With DFT-HSE06, we obtain for cubic ZrCaO3 (space group Pm-3m, #221) a theoretical direct band gap of 5.33 eV. With DFT-HSE06, we obtain for Ba2K2Te2O9 (space group P63/mmc, #194) a theoretical direct band gap of 4.58 eV and a theoretical band gap including spin-orbit coupling of 4.59 eV.